Computed values

Crystal & Symmetry & Functional & Remark & Result \\
\hline
PdYBaS$_3$ & Cmcm, No. 63 & r2SCAN meta-GGA & - & width of hyperbolic range 0.50 eV; mean interband ε2 from 800 to 2500 nm 4.9 \\
ScPtCu2 & Pmmn & r2SCAN meta-GGA & - & nearest neighbours (Pt–Cu) 2.61 Å; nearest neighbours (Sc–Pt) 2.67 Å \\
AuLa$_4$Br$_5$ & C2/m, No. 12 & r²SCAN+rVV10 & - & mean interband ε2 from 800 to 2500 nm 8.3 \\
Pd$_5$RhTi$_6$ & Immm, No. 71 & r2SCAN meta-GGA & - & elastic constant (C11) 213 GPa; elastic constant (C12) 137 GPa; elastic constant (C13) 152 GPa; elastic constant (C22) 258 GPa; elastic constant (C23) 142 GPa; elastic constant (C33) 209 GPa \\
NdCo2In & Pmma & r2SCAN meta-GGA & - & electrons per atom (filled shells, In 5p) 2.3; band centre from the Fermi level (filled shells, In 5p) -2.42 eV \\
RhSrBaO$_4$ & I4mm, No. 107 & r2SCAN meta-GGA & - & elastic constant (C11) 209 GPa; elastic constant (C12) 126 GPa; elastic constant (C13) 68.1 GPa; elastic constant (C33) 216 GPa; elastic constant (C44) 53.5 GPa; elastic constant (C66) 65.6 GPa \\
Sc4C2SbS & P-6m2 & r2SCAN meta-GGA & - & volume 16.7 Å³/atom \\
GaAu$_3$ & Imm2, No. 44 & r2SCAN meta-GGA & - & nearest neighbours (Au–Ga) 2.63 Å \\
TaTiBiO$_6$ & P$\bar{3}$1c, No. 163 & r2SCAN meta-GGA & - & calculated least direct gap 2.39 eV; calculated band gap with spin-orbit coupling 1.85 eV \\
Ca2RhCuSn4 & Amm2 & r2SCAN meta-GGA & - & volume 22.6 Å³/atom \\
SrAuZn & P-6m2 & r2SCAN meta-GGA & - & field gradient Vzz (Sr) -3.49 ×10²¹ V/m²; field gradient's asymmetry (Sr) 0.00; quadrupole coupling size (Sr) 25.8 MHz; highest NQR line (Sr) 4.29 MHz; field gradient Vzz (Zn) 7.86 ×10²¹ V/m²; field gradient's asymmetry (Zn) 0.00 \\
Hf2IrAl8 & P4/mmm & r2SCAN meta-GGA & metallic, and in good metals electrons carry most of the heat & bulk over shear modulus 1.64; longitudinal sound speed 5.69 km/s; transverse sound speed 3.30 km/s; mean sound speed 3.66 km/s; Debye temperature 425 K; minimum lattice thermal conductivity 1.0 W/(m K) \\
W2Ni8Pt & C2/m & r2SCAN meta-GGA & - & mean Bader basin volume (W) 13.2 Å³; mean Bader basin volume (Ni) 10.9 Å³; mean Bader basin volume (Pt) 16.3 Å³ \\
BaSrBi & P4/nmm & r²SCAN+rVV10 & - & formation energy -0.97 eV/atom \\
Y2RhPtGa4 & Amm2 & r2SCAN meta-GGA & - & states at Fermi level with spin-orbit coupling 0.50 per eV per atom \\
UPr$_2$Rb$_2$Se$_6$ & C2/m, No. 12 & r²SCAN+rVV10 & - & nearest neighbours (U–Se) 2.85 Å; nearest neighbours (Pr–Se) 2.98 Å; nearest neighbours (Rb–Se) 3.44 Å \\
RuZrSrO$_6$ & P$\bar{3}$1c, No. 163 & r2SCAN meta-GGA & - & formation energy -2.34 eV/atom \\
C$_8$H$_{24}$FeN$_2$Se$_{10}$Sn$_4$ & I$\bar{4}$, No. 82 & r²SCAN+rVV10 & - & field gradient Vzz (Fe) 17.3 ×10²¹ V/m²; field gradient's asymmetry (Fe) 0.00; field gradient Vzz (Sn) -6.96 ×10²¹ V/m²; field gradient's asymmetry (Sn) 0.29 \\
Al$_3$Ga$_3$Zn & P6$_3$/m, No. 176 & r2SCAN meta-GGA & - & electrons per atom (filled shells, Al 3p) 2.1; band centre from the Fermi level (filled shells, Al 3p) -4.65 eV \\
C$_3$H$_4$CdIN$_3$S & P2$_1$/c, No. 14 & r²SCAN+rVV10 & - & elastic constant (C44) 6.4 GPa; elastic constant (C55) 4.2 GPa; elastic constant (C66) 9.2 GPa; elastic constant (C15) -1.9 GPa; elastic constant (C25) 1.9 GPa; elastic constant (C35) -0.3 GPa \\
PaInTlBr$_6$ & P$\bar{3}$1c, No. 163 & r²SCAN+rVV10 & - & mean Bader charge (Tl) 0.73 e; mean Bader charge (In) 0.76 e; mean Bader charge (Pa) 2.31 e; mean Bader charge (Br) -0.63 e \\
MnSbF$_4$ & I4$_1$/amd, No. 141 & HSE06 hybrid DFT & - & calculated least direct gap 1.50 eV; calculated band gap with spin-orbit coupling 1.46 eV \\
PdIr$_2$Ta & P4/mmm, No. 123 & r2SCAN meta-GGA & - & unscreened plasma energy of free electrons 4.73 eV; least unscreened plasma energy over polarisations 4.53 eV; sunlight absorbed by an opaque piece 41 %; daylight through a 10 nm film 10 %; width of hyperbolic range 0.00 eV; mean interband ε2 from 800 to 2500 nm 29 \\
UIn$_2$TlTe$_4$ & P2/m, No. 10 & r²SCAN+rVV10 & - & sizes of spin moments (with spin-orbit coupling, U) 2.36 μB \\